DFT results

crystal & space group & functional & remark & ΔH$_{f}$ [eV atom⁻¹] \\
\hline
Re2Se3Te & P-6m2 & MS2 & doubtful: it includes the strain energy of another functional's geometry & 0.0 \\
AlGa$_{3}$Sr & I4mm, tetragonal & r2SCAN & - & -0.4 \\
SnSc$_{2}$S & R$\bar{3}$m, rhombohedral & PET-OMAD-S (machine-learned potential) & - & -1.4 \\
InSb$_{3}$STe$_{3}$Se$_{2}$ & Cm, monoclinic & PET-OMAD-S+D3(BJ) (machine-learned potential) & - & -0.3 \\
Ba2OTe & P4/nmm & MACE-MPA-0 (machine-learned potential) & - & -2.2 \\
In$_{2}$CuAsTe$_{2}$ & I$\bar{4}$m2, tetragonal & r2SCAN+D4 & - & -0.4 \\
La2AgGa3 & P3m1 & PBEsol & - & -0.6 \\
BiMgO$_{3}$ & R$\bar{3}$, rhombohedral & HSE06 & - & -1.6 \\
TiSn$_{2}$S$_{5}$Se & Cm, monoclinic & r2SCAN+rVV10 & - & -0.8 \\
KIF2 & P63/mmc & r2SCAN+D3(BJ) & doubtful: it includes the strain energy of another functional's geometry & -2.1 \\
Al$_{2}$SrS$_{4}$ & Cccm, orthorhombic & LDA & doubtful: it includes the strain energy of another functional's geometry & -1.6 \\
F₆K₂MgZn & Fm-3m, #225 & RPA@r2SCAN & - & -3.2 \\